DFT results

crystal; symmetry; system; theory; remark; result
(110) molybdenum borosilicide surface; I4/mcm; a half-occupied layer of Mo termination above Mo2Si2; DFT (r2SCAN); -; vacuum work function 4.31 eV
(001) SrMo6Se4S4 surface; P1; a half-occupied layer of Sr termination above Se and MoSeS; DFT (r2SCAN); -; vacuum work function 4.05 eV
Sn0.511Ge0.489Te; Fm-3m; chemically disordered alloy; r2SCAN+rVV10; The cell didn't keep the structure that is given, since the atoms of one kind of site moved 0.14 Å together, so its values are those of a distorted form; formation energy per atom -0.15 eV/atom
ordered MgTe0.75S0.25; Pmn2_1; sulfur self-interstitial (S_{i}), in the growth that favours it most; r2SCAN+rVV10 with HSE06 band edges; -; "E_form at the VBM (q = +1) 1.30 eV; E_form at the VBM (q = 0) 1.96 eV; E_form at the VBM (q = -1) 4.00 eV; E_form at the VBM (q = -2) 6.12 eV"
(001) C12H10N2O4SZn surface; C2/c; H termination above C and, on the other side, O termination above O and ZnS; r2SCAN+rVV10; -; "average surface formation energy 0.41 J m⁻²; average of the principal surface stresses (mean of both faces, tension positive) -0.3 N/m"
Ni3Si0.25Sn0.75; Pm-3m; random alloy; DFT (r2SCAN); -; volume 12.0 A^3/atom
CuAlTeSe; Cc; nitrogen incorporated on the tellurium sublattice (N_{Te}); r2SCAN with HSE06 band edges; -; "E(0/−) - E_VBM 0.07 eV; E_CBM - E(0/−) 2.09 eV"
lanthanum fluoroselenide; P6_3/mmc; fluorine self-interstitial (F_{i}); r2SCAN with HSE06 band edges; -; FWHM at 300 K of the luminescence from electron capture by a centre of charge 0 0.49 eV
(001) HfNiZn5 surface; P4/mmm; 2 Zn termination above Ni; DFT (r2SCAN); -; vacuum work function 3.68 eV
YO(OH); P21/m; (001) surface, ending in O over H, from the bulk band edges; DFT (r2SCAN); -; IP 4.87 eV
LaPS; Pnma; sulfur vacancy (V_{S}), site 4c at 0.01 0.25 0.31, in the growth that favours it most; r2SCAN with HSE06 band edges; -; formation energy with the Fermi level at midgap 1.09 eV
(10-1) SrMgB2O5 surface; P2_1/c; O termination above a half-occupied layer of B4O4, O, O and Mg; DFT (r2SCAN); -; "filled surface-state position with respect to the VB maximum 0.62 eV; energy separation of unfilled surface states below the conduction-band bottom 1.02 eV; average surface stress (f_xx + f_yy)/2 (positive in tension) -0.9 N/m"
(101) Sr2MnGe2O7 surface; P-42_1m; O (out of GeO2) termination above Sr, O, GeO (out of GeO2) and O, from the bulk band edges; hybrid DFT (HSE06); -; electron affinity (EA) 2.07 eV
antimony(III) sulfide; P-1; aluminum incorporated on the antimony sublattice (Al_{Sb}), site 2i at 0.42 0.7 0.66, in the growth that favours it most; r2SCAN+rVV10 with HSE06 band edges; further charges may be stable; formation energy with the Fermi level at midgap 1.73 eV
Rb4ThMo4O16; C2/c; nitrogen incorporated on the oxygen sublattice (N_{O}), site 8f at 0.06 0.44 0.37; DD-RSH-CAM; further charges may be stable; "E(3+/2+) - E_VBM 1.43 eV; E_CBM - E(3+/2+) 5.82 eV; E(2+/+) - E_VBM 2.83 eV; E_CBM - E(2+/+) 4.42 eV; E(+/−) - E_VBM 3.59 eV; E_CBM - E(+/−) 3.66 eV"
(100) Ba4Bi3 surface; I-43d; a half-occupied layer of Bi termination above 2 Ba; r2SCAN+rVV10; -; specific surface energy 0.51 J m⁻²
(221) Pt5Ga3 surface; Cmmm; PtGa termination above Pt3Ga; DFT (r2SCAN); -; specific surface energy 1.23 J m⁻²
W0.257Mo0.743Se2; R3m; chemically disordered alloy; hybrid DFT (HSE06); -; energy of the lowest conduction band near the k-point (0.33, 0.33, 0.25) above the valence-band top 1.54 eV
Bi2Sb2Te3; R-3m; chemically disordered alloy; r2SCAN+rVV10; -; "mixing enthalpy 5.1 meV atom⁻¹; regular solution parameter Ω 0.035 eV per shared site; crystallographic density D_x 7.38 g/cm³; relative volume deviation from Vegard's law 0.5 %"
(110) MgCd2O3 surface; Cmc2_1; MgCdO termination above O, from the bulk band edges; DFT (r2SCAN); -; electron affinity (EA) 4.61 eV
(100) zinc orthosilicate-III surface; Pnma; Zn2O2 termination above O; DFT (r2SCAN); -; "filled surface-state position with respect to the VB maximum 0.43 eV; average surface stress (f_xx + f_yy)/2 (positive in tension) -0.7 N/m"
ZnBeS2; Pna21; (110) surface, ending in Zn over S, from the bulk band edges; DFT (r2SCAN); -; IP 6.46 eV
C6H3Ag2ClO4S; P21/c; -; hybrid DFT (HSE06); -; calculated 1L band gap 3.04 eV
eta-carbide-type Mo3Fe3N; -; dilute P impurity; DFT (r2SCAN); it replaces Fe; "solution enthalpy at the solid solubility limit -0.24 eV; change in volume on solute incorporation -3.0 Å³ per solute atom"
monoclinic Sr2CaWO6; -; strontium-on-calcium antisite defect (Sr_{Ca}); r2SCAN with HSE06 band edges; further charges may be stable; "N_unpaired (q = +2) 0.00; N_unpaired (q = +1) 1; N_unpaired (q = 0) 0.00"
(010) C4H7InO5 surface; Cmcm; 2 H (out of C2H2) termination above 2 C (out of C2H2), 4 H, H, 2 C, 4 O, O, 2 H (out of C2H2), 2 In, 2 C (out of C2H2) and 4 H, from the bulk band edges; r2SCAN+rVV10; -; IP 6.01 eV
Rb3V2Br9; P63/mmc; (10-11) surface, ending in Br over Rb; r2SCAN+U+rVV10; -; specific surface energy 0.23 J m⁻²
Sr10(PO4)6S; P-3; neutral phosphorus vacancy (V_{P}), P-rich; DFT (r2SCAN); -; "unrelaxed defect formation energy 17.55 eV; net moment change 1 μ_B"
(10-1) NiPt3Si4 surface; P2_1/m; PtSi termination above Pt; DFT (r2SCAN); -; vacuum work function 5.07 eV
(001) SmAuAl surface; Pnma; Al termination above Au; DFT (r2SCAN); -; average surface stress (f_xx + f_yy)/2 (positive in tension) 1.4 N/m
hafnium dioxide; Pca2_1; vacancy–fluorine defect pair (V_{Hf}–F_{O}); hybrid DFT (HSE06); "F_O–v_Hf(+1) can rearrange into a lower defect; the host may rearrange around F_O–v_Hf(+1); F_O–v_Hf can rearrange into a lower defect; v_Hf(0) can rearrange into a lower defect; the host may rearrange around v_Hf(0); v_Hf can rearrange into a lower defect"; E_b for Fermi level at the host's own trapped hole's level (> 0 is attractive) 0.59 eV
cinnabar-type mercury(II) selenide; -; mercury self-interstitial (Hg_{i}); hybrid DFT (HSE06); further charges may be stable; "E(2+/+) - E_VBM 1.36 eV; E_CBM - E(2+/+) 0.06 eV; E(+/0) - E_VBM 1.41 eV; E_CBM - E(+/0) 0.01 eV"